Simulation summary

tetragonal CsLiCa2Re2O10 (No. 129) (element: O) was studied in r2SCAN, with a core hole, where its mean O 1s binding energy with a core hole equals 528.91 eV and its range of the O 1s binding energies over the sites equals 1.24 eV.

Within r2SCAN, with a core hole, scheelite-type HfSiO4 (element: O) is found to have a mean O 1s binding energy with a core hole of 528.76 eV and a range of the O 1s binding energies over the sites of 0.00 eV.

NaNbO3 (R3c) (element: O) was studied in r2SCAN, with a core hole, where its mean O 1s binding energy with a core hole equals 527.64 eV and its range of the O 1s binding energies over the sites equals 0.00 eV.